Simulation summary

At the DFT-r2SCAN level, an O atom (bonded to 1 In and 3 Zn; 2.35 Å from the defect) at an O vacancy with one H 2.1 Å away (charge -1; as H on metal; the missing O was bonded to 2 In and 2 Zn; the metals nearest to the vacant site are Zn at 1.7 Å, In at 2.0 Å, Zn at 2.3 Å, In at 2.6 Å and Zn at 2.6 Å) in amorphous In-Zn-O with In:Zn = 1:3 (remark: not checked against measurements; a learned potential made the glass; it may ionize in a larger cell; metals trap two of the electrons, and in HSE06 such forms are almost never as stable as charge +1; without the cell's charged background, about 0.2 eV higher per unit of positive charge; with the core hole its sign may differ) shows an O 1s binding energy shift in the initial-state approximation, relative to the O mean in the pristine film of -0.10 eV and an initial-state chemical shift of the O 1s XPS binding energy from the same atom's defect-free value of -0.23 eV. At the r2SCAN+rVV10 level, hexagonal boron nitride in No. 194 (layered hexagonal polymorph, sheared along [1-100] on (0001) planes, other stresses relaxed) shows an ε_⊥ (normal to the slip plane) at shear strain γ = 1.4% of 0.0 %, an ε_⊥ (normal to the slip plane) at shear strain γ = 3.5% of 0.1 %, an ε_⊥ (normal to the slip plane) at shear strain γ = 5.2% of 0.2 %, an ε_⊥ (normal to the slip plane) at shear strain γ = 6.1% of 0.3 %, an ε_⊥ (normal to the slip plane) at shear strain γ = 7% of 0.4 % and an ε_⊥ (normal to the slip plane) at shear strain γ = 8.2% of 0.5 %. According to r2SCAN+rVV10, a surface Hf atom (bonded to 6 O, and to O of the adsorbate; 1.5 Å below the adsorbate-free surface's top heavy atom) beside the adsorbed product of the step O-AlMe(OiPr)* + H2O → O-Al(OH)(OiPr)* + CH4 (earlier: AlMe2(OiPr) monomer binds at O-H and loses Me as CH4) on hydroxylated monoclinic HfO2 (-111) facet with 2.3 terminal OH and 2.3 μ-OH groups per nm² (coverage 0.76 × 10¹⁴ cm⁻²) (remark: the product may have lower forms) has a distance from Hf to its nearest bonded O neighbour of 2.08 Å, a d_max(Hf–O) of 2.23 Å and a d(Hf–O_ads) of 2.26 Å. At the DFT-HSE06 level, a near-interface Si dangling bond (3 × N back bonds) with CH3 added, Si3N4 on polar GaN faces (1.0 Å into amorphous Si3N4 from interface 2 (N face, (000-1), of GaN)) (remark: one site in one model) shows a total spin magnetic moment (q = 0) of 0.00 μ_B. According to RPBE on r2SCAN geometries, vacancy-mediated migration of chromium in tetragonal Ru2Al3 in No. 139 (Ru-site substitutional–vacancy pair, vacancy also on the Ru site) (remark: the same calculation in r2SCAN missed its lab check; an upper bound) has an extrinsic diffusion activation energy (fixed vacancy concentration) of 2.84 eV. According to DFT-r2SCAN, a Zn atom (bonded to 4 O; 3.72 Å from the defect) at an O vacancy (charge +2; the missing O was bonded to 3 Ga; nearest metals Ga at 2.7 Å, Ga at 2.7 Å, Ga at 3.3 Å, Zn at 3.3 Å and Ga at 3.3 Å) in amorphous Ga-Zn-O with Ga:Zn = 2:1 (remark: such values missed their lab check; a learned potential made the glass) has a ⁶⁷Zn quadrupolar coupling constant C_Q of 25.5 MHz and a η (EFG) of 0.27. According to r2SCAN+rVV10, an O-vacancy defect near the SiO2/Si(001) interface, structure 3 (5.7 Å into the amorphous SiO2 from interface 1, total charge 0, reaction: Si-Si + a free H atom → Si• + H-Si, or a bridge of H) (remark: one path at one site in one model; not checked against measurements) has a transition-state energy referenced to the bare neutral site and an isolated H atom of -0.16 eV and an E_final (ref. neutral site + isolated H atom) of -1.85 eV. According to DD-r2SCAN, B on Si's site next to Ge on Si's site in α-quartz SiO2 in P3221 (net spin 1 μB at charge 0 and 0 μB at charge -1) has a ΔQ (0/-1) of 4.62 amu^½ Å and a max. atomic displacement, 0/-1 of 0.61 Å. According to rev-vdW-DF2//r2SCAN+rVV10, the etch step CH3F(g) → CH3 (on 3 Re) + F (on 3 Re) (CH3F breaking its C-F bond) on adsorbate-free Re(0001) (1.05 nm² supercell) (remark: not checked against measurements) has a reactant adsorption energy before reaction (negative means binding) of -0.27 eV and an energy change from the separated reactants to the product of -1.68 eV. According to LAK on r2SCAN geometries, Br-doped In2O3 (Ia-3, 4.17% of O sites substituted, 1.9×10²¹ cm⁻³) (periodic dopants in charge state q = 0, undoped lattice parameters from r2SCAN, w/o SOC) (remark: not checked against measurements) has a doping-induced shift of the lowest sublevel of the split valence band edge of -0.084 eV, a share of the valence-band-edge spectral weight in the lowest split level of 8 %, a doping shift ΔE_v of the second-lowest-energy component of the split VB edge of -0.032 eV, a spectral weight in the next-to-lowest level arising from valence band edge splitting of 64 %, a doping-induced shift of the third-lowest split valence band edge level of 0.058 eV and a share of spectral weight in the third-lowest sublevel of the split VBM of 8 %. According to optB88-vdW//rev-vdW-DF2, Ta(CH3OH)(CH3O)2(NH2)* decomposition to Ta(CH3O)2(NH2)* and CH3OH* over the N-terminated (10-11) facet of epsilon-TaN (remark: this method puts whole depositions too far uphill) has an energy change of the surface reaction, each species adsorbed on its own of -0.59 eV. According to r2SCAN+rVV10, a Si atom (in C5H16NSi2; bonded to N and 3 C) of reacted SiMe3(NHSiMe3) (split into C5H16NSi2 (on Pt) and CH3 (on Pt)) on clean (111) surface of platinum (coverage 0.94 × 10¹⁴ cm⁻²) (remark: other products may be lower) has a r(Si-N) of 1.81 Å, a distance from Si to its nearest bonded C neighbour of 1.85 Å, a d_max(Si–C) of 1.87 Å and a height relative to the topmost heavy atom of the surface before adsorption of 3.5 Å. At the rev-vdW-DF2 level, HCHO* → HCO* + H* on Mo(110) precovered with 2.9 (CH3)3CN/nm² (supercell area of 1.75 nm²) (remark: this method missed its lab check on clean surfaces' barriers) shows a transition-state energy relative to the adsorbed reactant of 0.35 eV and an E_a,rev (from separately adsorbed products) of 0.75 eV. At the r2SCAN on HSE06 geometries level, a Ta_i center in alpha-aluminum oxide (charge 0, spin 1/2, about C1 symmetry, nucleus: O with 3 Al at 1.81 to 1.93 Å and 1 Ta at 2.18 Å, 2.18 Å from the atom with the most spin) shows a Voronoi atomic spin population ρ of 0.052 electrons. At the LC-ωPBE-D3(BJ)/SMD//B3LYP-D4 level, the Br2-induced oxidation in water of the In–Sb linkage in an InCl2(H2O)–SbH2 cluster representing InSb (extra explicit H2O: 3, etchant: 1 mol/L, reaction type: multistep oxidation) (remark: this method missed its lab check; includes the metal's uptake of water; the metal may hold too few waters) shows a free energy of the pre-reaction complex with respect to the isolated reactants at 25 °C of 16.3 kJ/mol, a Gibbs energy of the intermediate relative to the separated reactants (with the bond whole and no new group other than water on the metal after the oxidant has split, 25 °C) of -198.1 kJ/mol and a Gibbs free energy of the product complex relative to the separated reactants at 25 °C of -236.3 kJ/mol. At the DFT-HSE06 level, amorphous indium gallium oxide (3:1 In:Ga) with one O replaced by Cl (average over sites) (remark: a learned potential made the glass; not checked against measurements; a lower hop is often missed; one hop doesn't show how mobile it is) shows a lowest barrier to a single site-to-site hop of Cl, q = +1 of 1.29 eV. At the r2SCAN-D4/SMD//B3LYP-D4 level, Si-Ge bond breaking by H2O in the water-solvated SiF3-Ge(SiH3)3 cluster model of SiGe (+3 explicit H2O, pure H2O, associative) (remark: this method missed its lab check) shows a free energy of the pre-reaction complex with respect to the isolated reactants at 25 °C of 19.1 kJ/mol, a Gibbs free energy difference ΔG at 25 °C of transition state 1 (Si-O formation accompanied by H transfer) with respect to the sum of the isolated reactants of 50.2 kJ/mol, a free energy of intermediate 1 (adduct) at 25 °C with respect to the separated reactants of 1.3 kJ/mol, a ΔG_TS2 relative to the free reactants (Si-Ge breaking, T = 25 °C) of 44.5 kJ/mol, a relative free energy of the bond-cleaved second intermediate bearing a new group on its center (25 °C, sum of isolated reactants set to zero) of 23.6 kJ/mol and a Gibbs free energy of the product complex relative to the separated reactants at 25 °C of -66.3 kJ/mol. At the DFT-r2SCAN level, an O atom (bonded to 4 In; 3.06 Å from the defect) at an O vacancy holding one H (charge -1; as H on metal; the missing O was bonded to 2 In and 2 Zn; nearest metals In at 1.7 Å, In at 2.0 Å, Zn at 2.3 Å, Zn at 2.9 Å and Ga at 3.6 Å) in a-In–Ga–Zn–O with cation ratio In:Ga:Zn = 5:1:3 (remark: not checked against measurements; a learned potential made the glass; it may ionize in a larger cell; metals trap two of the electrons, and in HSE06 such forms are almost never as stable as charge +1; without the cell's charged background, about 0.2 eV higher per unit of positive charge; with the core hole its sign may differ) shows an O 1s binding energy shift in the initial-state approximation, relative to the O mean in the pristine film of 0.23 eV and an initial-state chemical shift of the O 1s XPS binding energy from the same atom's defect-free value of 0.02 eV. At the ωB97M-V/SMD//B3LYP-D4 level, the scission of the Si-N bond of Si(NH2)(OH)2-NHSiH3 (a Si3N4 model cluster) by H2F3⁻ in aqueous solution (3 additional explicit H₂O, etchant at 1 mol L⁻¹, associative reaction path) (remark: this method missed its lab check) shows a Gibbs free energy of the product complex relative to the separated reactants at 25 °C of -81.6 kJ/mol. At the r2SCAN+rVV10//rev-vdW-DF2 level, CCOH on η2-CuAl(001), Al/Cu termination, axes chosen so that b < c < a (remark: the same calculation in rev-vdW-DF2 missed its lab check) shows an E_f [CH4(g)/H2O(g)/H2(g) reference] of 3.92 eV. According to PBEsol ΔSCF on r2SCAN+rVV10 geometries, a surface N atom (bonded to 3 Ti, and to Ti of the adsorbate; level with the adsorbate-free surface's top heavy atom) beside the adsorbed product of the step N-H* + TiI4 → N-TiI3* + HI on NH-terminated TiN(111) (1 ML of NH on the sites of the next N layer) (coverage 1.08 × 10¹⁴ cm⁻²) (remark: its lab check passed, but had no case like this; an idealized termination; the product may have lower forms) has a binding energy of the N 1s photoemission line (zero at the Fermi level, calibrated using one measured line) of 396.38 eV and a N 1s BE shift from the substrate signal of -1.06 eV. According to PBE0-D3(BJ)/SMD//B3LYP-D4, the aqueous cleavage of the Hf-O bond of Hf(OH)F2-OHf(OH)3 (a cluster model of HfO2) by OH⁻ (3 further explicit waters, etchant at 1 mol/L, hydrolysis) (remark: this method missed its lab check; includes the metal's uptake of water; the metal may hold too few waters; forms with a further bridge, which can be much lower, were left out) has a free energy of the pre-reaction complex with respect to the isolated reactants at 25 °C of -141.6 kJ/mol, an activation free energy ΔG‡ for breaking the Hf-O bond at 25 °C (referenced to infinitely separated reactants) of -83.0 kJ/mol and a Gibbs free energy of the product complex relative to the separated reactants at 25 °C of -99.2 kJ/mol. According to LAK on r2SCAN+rVV10 geometries, Se-site-doped 2H-WSe2 (P63/mmc) with an atomic ratio P/(Se + P) of 2.08% (6.7×10²⁰ cm⁻³) (layered crystal in bulk form, neutral dopant superlattice, r2SCAN+rVV10 cell parameters of the undoped host, SOC excluded) (remark: not checked against measurements; the sampled k-points may miss some valleys) has a valence band maximum relative to the Fermi level of 0.296 eV and an energy difference between the conduction band edge and the Fermi level (E_c − E_F) of 1.409 eV. At the HISS level, S on O's site in β-Ga2O3 in C2/m (on the O site with 3 Ga neighbours at a mean 1.91 Å, net spin 0 μB at charge +2 and 1 μB at charge +1) (remark: a lower electronic state was found; one charge is never the lowest (negative U); one vibration describes it poorly; the host also self-traps holes; from an extrapolated curve; such barriers missed their lab check, and real ones can be far lower) shows a Marcus barrier for hole capture in charge state +1 of 0.02 eV.